Computed values

At the TASK level, Ge_Ga near the a-SiO2/a-InGaZnO4 interface (model 2) (a-InGaZnO4 side of interface 1, d = 4.1 Å) (remark: one site in one model; shallow levels aren't counted) shows an only stable charge state within the gap of amorphous InGaZnO4 of 1 e.